Computed values

* Cd₂Hg₂S₃Se [P3m1], (11-20) surface plane, 10.7 Å thick layer: DFT-PBEsol electron affinity (EA) 4.44 eV
* Ge₂Si₃C₅ [P3m1], neutral vacant C site (Va_C) (site 2 of 5), 40 atoms per supercell, pure elements as reference: MACE-MPA-0 (machine-learned potential) E_f 1.32 eV
* rutile germanium oxide, neutral vacant Ge site (Va_Ge), cell size N_atoms = 48: PBEsol+D3(BJ) (remark: doubtful: the moment doesn't fit the electron count, so bands are partly filled on this k-mesh) calculated largest energy gap near the Fermi level 1.371 eV, calculated E_gap (HOMO-LUMO) 0.000 eV; vs experiment: undoped GeO2 (rutile, P42/mnm): band gap = 4.68 eV
* hafnium dioxide (HfO₂) [Pbca], neutral interstitial O (Oᵢ), O-rich limit, 24-atom supercell: SevenNet-0 (machine-learned potential) E_f 1.29 eV